Simulation summary

* InSb (F-43m) with Te on 6.25% of the Sb sites (9.0×10²⁰ cm⁻³), periodic array of neutral dopants, at the undoped r2SCAN+rVV10 lattice, no spin-orbit coupling: DFT-r2SCAN (remark: not checked against measurements) Fermi level above the conduction band edge (undoped host with as many electrons in rigid bands) 1.082 eV, density of states at the Fermi level (undoped host with as many electrons in rigid bands) 4.1e+21 per eV per cm³
* wurtzite CdS (P63mc) with I on 1.39% of the S sites (2.8×10²⁰ cm⁻³), periodic array of neutral dopants, at the undoped r2SCAN+rVV10 lattice, no spin-orbit coupling: TASK on r²SCAN geometries (remark: not checked against measurements) Fermi level above the conduction band edge (undoped host with as many electrons in rigid bands) 0.571 eV, density of states at the Fermi level (undoped host with as many electrons in rigid bands) 8.9e+20 per eV per cm³